Computed values

Crystal & Case & Theory & Remark & Result \\
\hline
amorphous SiO2 with 4.1 OH per nm² & (cyclopentadienyl)tris(dimethylamido)hafnium adsorbed on a full inhibitor layer of butyltrihydroxysilane (bound by Si(nBu)(OH)3 + H* → SiC4H11O2* + H2O; 2.8 per nm²), less one molecule per cell,, 1.45 nm² cell, gas at 10 Pa & transition-state theory on HSE06-D3(BJ)//r2SCAN+rVV10 & not checked against measurements; a better pose may have been missed; one patch of a glass that a learned potential made; the slab has a lower form; with estimated vibrations & log10 of the equilibrium fractional coverage of the molecular (non-dissociated) precursor state at 250 °C, ignoring its reactions -7.8 \\
bare amorphous HfO2 & (dimethylamino)trimethylsilane adsorbed, 1.19 nm² cell, gas at 10 Pa & transition-state theory on rev-vdW-DF2//r2SCAN+rVV10 & this method missed its lab check on desorption; one patch of a glass that a learned potential made & log10 of the equilibrium fractional coverage of the molecular (non-dissociated) precursor state at 250 °C, ignoring its reactions -1.2 \\
bare Ru(0001) & (2,4-dimethylpentadienyl)(ethylcyclopentadienyl)ruthenium adsorbed on a full inhibitor layer of acetylacetone (enol) (bound by Hacac → C5H7O2* + ½ H2; 2.5 per nm²), 1.57 nm² cell, gas at 10 Pa & transition-state theory on rev-vdW-DF2//r2SCAN+rVV10 & not checked against measurements; with estimated vibrations & log10 of the equilibrium fractional coverage of the molecular (non-dissociated) precursor state at 250 °C, ignoring its reactions -7.6 \\
clean (111) facet of Cu & MoO2Cl2 adsorbed on a full inhibitor layer of butanethiol (bound by BuSH → C4H9S* + ½ H2; 6.1 per nm²), 1.48 nm² cell, gas at 10 Pa & transition-state theory on rev-vdW-DF2//r2SCAN+rVV10 & not checked against measurements; with estimated vibrations & log10 of the equilibrium fractional coverage of the molecular (non-dissociated) precursor state at 400 °C, ignoring its reactions -9.6 \\
clean (110) facet of Mo & bis(ethylbenzene)molybdenum adsorbed on a full inhibitor layer of butanal (bound by butanal → C4H7O* + ½ H2; 5.9 per nm²), 1.54 nm² cell, gas at 10 Pa & transition-state theory on optB88-vdW//r2SCAN+rVV10 & not checked against measurements; with estimated vibrations & log10 of the equilibrium fractional coverage of the molecular (non-dissociated) precursor state at 250 °C, ignoring its reactions -7.0 \\
clean (0001) facet of Co & MoO2Cl2 adsorbed on a full inhibitor layer of (dimethylamino)trimethylsilane (bound by SiMe3(NMe2) → SiC5H14N* + ½ H2; 2.0 per nm²), 1.47 nm² cell, gas at 10 Pa & transition-state theory on rev-vdW-DF2//r2SCAN+rVV10 & not checked against measurements; with estimated vibrations & log10 of the equilibrium fractional coverage of the molecular (non-dissociated) precursor state at 400 °C, ignoring its reactions 0.0 \\
a-Si3N4 with 4.3 NH2/nm² and 4.3 NH/nm² & HfI4 adsorbed on a full inhibitor layer of acetic acid (bound by AcOH + NH2* → C2H3O2* + NH3; 4.3 per nm²), 1.16 nm² cell, gas at 10 Pa & transition-state theory on optB88-vdW//r2SCAN+rVV10 & not checked against measurements; one patch of a glass that a learned potential made; the slab has a lower form; with estimated vibrations & log10 of the equilibrium fractional coverage of the molecular (non-dissociated) precursor state at 250 °C, ignoring its reactions -2.2 \\
m-ZrO2(-111) hydroxylated with 4.5 bridging OH nm⁻² & (dimethylamino)trimethylsilane adsorbed, 1.33 nm² cell, gas at 10 Pa & transition-state theory on HSE06-D3(BJ)//r2SCAN+rVV10 & not checked against measurements; includes a rearrangement of the surface & log10 of the equilibrium fractional coverage of the molecular (non-dissociated) precursor state at 250 °C, ignoring its reactions -3.3 \\
clean (110) facet of W & bis(tert-butylimido)bis(dimethylamido)molybdenum adsorbed on a full inhibitor layer of pyridine (bound by pyridine → C5H4N* + ½ H2; 4.7 per nm²), less one molecule per cell,, 1.48 nm² cell, gas at 10 Pa & transition-state theory on r2SCAN+rVV10 & not checked against measurements; with estimated vibrations & log10 of the equilibrium fractional coverage of the molecular (non-dissociated) precursor state at 250 °C, ignoring its reactions -4.9 \\
OH-terminated amorphous Al2O3 (7.2 OH nm⁻²) & MoO2Cl2 adsorbed on a full inhibitor layer of butyl(dimethylamino)dimethylsilane (bound by SiMe2(nBu)(NMe2) + H* → SiC6H15* + C2H7N; 2.7 per nm²), 1.11 nm² cell, gas at 10 Pa & transition-state theory on ωB97M-V//r2SCAN+rVV10 & not checked against measurements; one patch of a glass that a learned potential made; the slab has a lower form; with estimated vibrations & log10 of the equilibrium fractional coverage of the molecular (non-dissociated) precursor state at 400 °C, ignoring its reactions -9.7 \\
clean (110) facet of Ta & MoCl5 adsorbed, 1.23 nm² cell, gas at 10 Pa & transition-state theory on rev-vdW-DF2//r2SCAN+rVV10 & this method missed its lab check on desorption; a lower, reacted state exists & log10 of the equilibrium fractional coverage of the molecular (non-dissociated) precursor state at 250 °C, ignoring its reactions 0.0 \\
bare C54-TiSi2(001) & tetrakis(dimethylamido)hafnium adsorbed on a full inhibitor layer of butanal (bound by butanal → C4H7O* + H*; 3.8 per nm²), 1.57 nm² cell, gas at 10 Pa & transition-state theory on r2SCAN+rVV10 & not checked against measurements; the inhibitors move aside, over an unknown barrier; the slab has a lower form; with estimated vibrations & log10 of the equilibrium fractional coverage of the molecular (non-dissociated) precursor state at 250 °C, ignoring its reactions -6.6 \\
bare TiN(100) surface & tetrakis(dimethylamido)hafnium adsorbed on a full inhibitor layer of 3-hexyne (bound by hexyne → C6H9* + ½ H2; 2.8 per nm²), less one molecule per cell,, 1.78 nm² cell, gas at 10 Pa & transition-state theory on optB88-vdW//r2SCAN+rVV10 & not checked against measurements; its electronic state is in doubt; with estimated vibrations & log10 of the equilibrium fractional coverage of the molecular (non-dissociated) precursor state at 250 °C, ignoring its reactions -4.2 \\
wurtzite-type CoO(0001) surface with a bridging OH coverage of 5.7 nm⁻² (model of the native oxide of Co) & HfCl4 adsorbed, 1.40 nm² cell, gas at 10 Pa & transition-state theory on r2SCAN+rVV10 & not checked against measurements; includes a rearrangement of the surface & log10 of the equilibrium fractional coverage of the molecular (non-dissociated) precursor state at 250 °C, ignoring its reactions 0.0 \\
OH-terminated amorphous TiO2 (4.1 OH nm⁻²) & dichlorobis(cyclopentadienyl)hafnium adsorbed, 1.46 nm² cell, gas at 10 Pa & transition-state theory on optB88-vdW//r2SCAN+rVV10 & not checked against measurements; one patch of a glass that a learned potential made & log10 of the equilibrium fractional coverage of the molecular (non-dissociated) precursor state at 250 °C, ignoring its reactions -1.7 \\